Calculated properties

Task: estimate the r2SCAN+rVV10 result for RbNbBrCl5 (space group P1).
Answer: magnetic moment per atom 0.00 μB per atom

Q: What does r2SCAN give for Cu5Y6Ca3Si5 (space group #187)?
A: The E_form is -0.56 eV/atom.

Q: What does r2SCAN+rVV10 give for KI2O5F (space group #7) (remark: without LO-TO splitting)?
A: The ω_max(Γ) is 857 cm-1.

Task: estimate the r2SCAN result for Al3MgCa2 (space group #166).
Answer: atomic volume 22.6 Å^3/atom

Q: What does PBEsol give for Rh3Cd2Sn (space group P-3m1)?
A: The theoretical bandgap energy is 0.00 eV.

Q: What does r2SCAN give for barium hexafluorohafnate (BaHfF6) (space group #148)?
A: The crystallographic density D_x is 6.02 g/cm3, the decomposition energy ΔE_d (compound minus competing phases) is 29 meV atom⁻¹ and the cohesive energy is 5.87 eV/atom.

Q: What does PBEsol give for YKGe4 (space group #164)?
A: The magnetic moment per atom is 0.00 μB per atom.

Task: estimate the r2SCAN result for ThRu2Zn2 (space group I4/mmm).
Answer: crystallographic density D_x 10.24 g/cm3, cohesive energy 4.53 eV/atom and Fermi-level density of states 0.23 per eV per atom

Task: estimate the r2SCAN result for Ta4Sn4SrO15 (space group #164).
Answer: crystallographic density D_x 6.91 g/cm3, decomposition energy ΔE_d (compound minus competing phases) 99 meV atom⁻¹ and cohesive energy 6.24 eV/atom

Task: estimate the r2SCAN+D4 result for GaOF (space group #31).
Answer: E_form -2.45 eV/atom

Q: What does r2SCAN give for BiGa3Zn2Ba4Na (space group #187)?
A: The atomic volume is 30.1 Å^3/atom.

Task: estimate the r2SCAN+rVV10 result for AgLiAs2Te4 (space group #11).
Answer: atomic volume 28.9 Å^3/atom

Task: estimate the r2SCAN result for LiNiAs (space group R-3m).
Answer: E_form -0.49 eV/atom

Q: What does rev-vdW-DF2 give for Ti2Bi2Po2S3 (space group #187)?
A: The maximum on-site magnetic moment is 0.45 μ_B, the saturation magnetization is 0.00 T, the magnitude of the spin polarization at the Fermi level is 0.0 % and the energy of the lowest non-ferromagnetic order relative to the ferromagnetic state is -17 meV per magnetic atom.

Q: What does rev-vdW-DF2 give for MgDy2O2Cl4 (space group #164) (remark: 4f moments left out)?
A: The magnetic moment per atom is 0.00 μB per atom.

Task: estimate the PBEsol result for Pb3Cd (space group #221).
Answer: E_form 0.05 eV/atom